DFT results

* Ge1 O8 Si2 Sn1 (space group Immm): DFT (PBEsol) hole effective mass (harmonic mean over directions) 1.311 m0, shear modulus (VRH average) 140.3 GPa, Young's modulus (Voigt–Reuss–Hill average) 354.2 GPa, ν_VRH 0.262, v_L (polycrystal) 8.826 km/s
* Ce2HfO6 (space group Immm): DFT (PBE) (remark: doubtful: it includes the strain energy of another functional's geometry) energy relative to the P-3m1 phase 8.11 meV/atom
* W-Ru compound W2Ru (space group P-3m1): DFT (PBE) (remark: without LO-TO splitting) ω_max(Γ) 176 1/cm
* h-ScN (space group P6_3/mmc): PW91 lowest zone-center optical phonon frequency (negative if imaginary) 220.3 1/cm